Formula & Method & Remark & Migration barrier of the pair of substitutional Zn and a vacancy on Cu sites (along [1-10]) [eV] & Migration barrier of the pair of substitutional Zn and a vacancy on Cu sites (along [11-2]) [eV] \\
\hline
Zn diffusion along the Σ3 (111)[1-10] symmetric tilt grain boundary in fcc Cu & GGA-PBEsol & the same calculation in r2SCAN missed its lab check & 0.79 & 0.79 \\